Calculated properties

According to DFT-r2SCAN, P42/nmc tetragonal Hf0.25Zr0.75O2, La on 6.25% of cation sites, compensating O vacancies on 1.56% of O sites (0 GPa, Zr23Hf7La2O63 quasirandom supercell, single configuration) (remark: the same calculation in r2SCAN+rVV10 missed its lab check; the tetragonal cell is distorted, and is tetragonal only on average) has a mean static dielectric constant at fixed strain of 55.8, a lowest principal static dielectric constant at constant strain of 21.1, an intermediate principal value of the clamped static dielectric tensor of 57.9 and a largest eigenvalue of the static dielectric tensor at fixed strain of 88.3.
At the DFT-r2SCAN level, polar orthorhombic (Pca21) Hf0.5Zr0.5O2 with Ba on 3.12% of the cation sites and W on 3.12% of the cation sites (stress-free, one quasi-random Hf15Zr15BaWO64 cell) shows a mean static dielectric constant at fixed strain of 26.5, a static dielectric constant for E ∥ a (long axis), clamped cell of 22.1, a static dielectric constant along b at fixed strain of 29.4 and an ε33^S (static, polar axis c) of 28.1.